At the DFT (LDA) level, BiInO2Te (I4mm) shows a formation energy from the elements of -1.15 eV/atom.

According to DFT-PBE, Ti3N2O3 (Cmc2_1) ((001)-plane biaxial strain: +0.8%) has a hole eff. mass (directional harmonic avg.) of 1.770 mₑ, an energy relative to the unstrained structure of 1.662 meV atom⁻¹ and an average in-plane stress (tensile positive) of 2.960 GPa.

At the GFN1-xTB (tight binding) level, CdZnGa4O8 (F-43m) (-1.2% [110] uniaxial strain) shows a mean atomic volume of 11.8 A^3/atom.

According to DFT-PBE, tungsten(VI) sulfide (WS3) (P4/ncc) (remark: without LO-TO splitting) has a highest optical phonon frequency at Γ of 534 cm⁻¹.

According to DFT-PBE, diiron trisulfide (Fe2S3) (R-3c) ((0001)-plane biaxial strain: +0.8%) has an energy relative to the unstrained structure of 1.341 meV atom⁻¹ and an average in-plane stress (tensile positive) of 2.208 GPa.

At the PET-OMAD-S (machine-learned potential) level, HgMgSeTe (Pmm2) shows a lowest zone-centre optic mode frequency (negative when imaginary) of 23.12 cm⁻¹.

At the DFT-PBE level, Pb2F2ClBr (P4mm) (+3% [100] uniaxial strain) shows a mean atomic volume of 22.5 A^3/atom.

At the DFT-PBE level, In2GeSiO7 (Cm) (+3.6% biaxial strain in the (001) plane) shows a mean atomic volume of 13.3 A^3/atom.